According to r²SCAN+rVV10 with HSE06 band edges, cubic DyH2(111)/cubic GaSb(110) (remark: this method failed a lab check: a barrier's change between two metals on one substrate; 4f levels left out) has an electron barrier height of 0.440 eV and a hole barrier height of 0.175 eV.
At the r²SCAN+rVV10 level, cubic TiRe(111) deposited on rhombohedral YOF(0001) shows a shortest distance across the interface of 2.43 angstrom and an interface dipole Δ of 0.830 eV.
At the r²SCAN+rVV10 level, cubic Ta(111) deposited on cubic HfO2(111) (remark: this method failed a lab check: work of separation) shows a work of separation of 2.06 J/m2.
At the r²SCAN+rVV10 level, cubic HfN(100) deposited on tetragonal FeF2(001) shows a shortest distance across the interface of 2.05 angstrom and an interface dipole Δ of -1.27 eV.
According to r²SCAN+rVV10, Fm-3m Co(111) on P-3m1 Ge2Sb2Te5(0001) (remark: this method failed a lab check: work of separation) has a work of separation of 1.36 J/m2.
According to r2SCAN, the a-ZrO2/Nb3Bi interface (remark: a learned potential made the glass; this method failed a lab check: effective work function on HfO₂) has an EWF of 4.13 eV.
At the r2SCAN level, MoSi2-type FeAl2 (space group I4/mmm) shows a volume of 13 Å^3/atom.
According to r²SCAN+rVV10 with HSE06 band edges, the 2D heterostructure Sb2Te2Se/WSe2 has a ΔEc (top layer relative to the bottom layer) of -0.886 eV.